| Formula | Case | Functional | Remark | Result |
|---|---|---|---|---|
| bare anatase TiO2(101) | ordered monolayer of the thiol C2H6S (R-SH → RS* + H*, R = ethyl, H* on a surface anion), 3.45 molecules per nm², 2 per cell | BEEF-vdW on rev-vdW-DF2 geometries | not checked against measurements; protons moved, so the layer isn't quite the equation's product | energy change per molecule on reaction of the gas with the uncoated surface (negative if energy is released) -0.63 eV |
| clean molybdenum (110) surface | ordered monolayer of the carboxylic acid C12H24O3 (R-COOH → RCOO* + ½ H2, R = 11-hydroxyundecyl), 4.09 molecules/nm², 2 per cell | r2SCAN+rVV10 on rev-vdW-DF2 geometries | not checked against measurements; a carboxylate has bent over, and binds through its carbon too | energy change per molecule on reaction of the gas with the uncoated surface (negative if energy is released) -3.41 eV |
| clean copper (100) surface | ordered monolayer of the carboxylic acid C7H6O2 (R-COOH → RCOO* + ½ H2, R = phenyl), 4.51 molecules/nm², 2 per cell | r2SCAN+rVV10 on rev-vdW-DF2 geometries | not checked against measurements | energy change per molecule on reaction of the gas with the uncoated surface (negative if energy is released) -1.56 eV; work function of the bare surface 4.65 eV |
| α-Al2O3 (surface orientation (0001), no adsorbates) | ordered monolayer of the carboxylic acid C12H24O2 (R-COOH → RCOO* + H*, R = undecyl, H* on a surface anion), 2.56 molecules/nm², 1 per cell | optB88-vdW on rev-vdW-DF2 geometries | not checked against measurements | energy change per molecule on reaction of the gas with the uncoated surface (negative if energy is released) -3.33 eV |
| clean ruthenium (0001) surface | ordered monolayer of the phosphonic acid C8H19O3P (R-PO(OH)2 → RPO3* + H2, R = octyl), 3.97 molecules/nm², 1 per cell | rev-vdW-DF2 | not checked against measurements | energy change per molecule on reaction of the gas with the uncoated surface (negative if energy is released) -2.54 eV; reaction energy per unit area relative to the uncoated surface and gas-phase molecules (negative = favorable) -10.1 eV/nm²; work function of the bare surface 5.35 eV |
| bare monoclinic HfO2(001) | ordered monolayer of the thiol C2H6S (R-SH → RS* + H*, R = ethyl, H* on a surface anion), 2.53 molecules per nm², 2 per cell | optB88-vdW on rev-vdW-DF2 geometries | not checked against measurements | energy change per molecule on reaction of the gas with the uncoated surface (negative if energy is released) -1.83 eV |
| clean tungsten (110) surface | ordered monolayer of the sulfonic acid C4H10O3S (R-SO3H → RSO3* + ½ H2, R = butyl), 3.54 molecules/nm², 1 per cell | optB88-vdW on rev-vdW-DF2 geometries | not checked against measurements | energy change per molecule on reaction of the gas with the uncoated surface (negative if energy is released) -2.85 eV |
| bare TiN(100) | ordered monolayer of the amine C18H39N (R-NH2 → RNH2*, R = octadecyl), 3.74 molecules per nm², 1 per cell | rev-vdW-DF2 | not checked against measurements | energy change per molecule on reaction of the gas with the uncoated surface (negative if energy is released) -2.31 eV; reaction energy per unit area relative to the uncoated surface and gas-phase molecules (negative = favorable) -8.6 eV/nm²; work function of the bare surface 3.20 eV |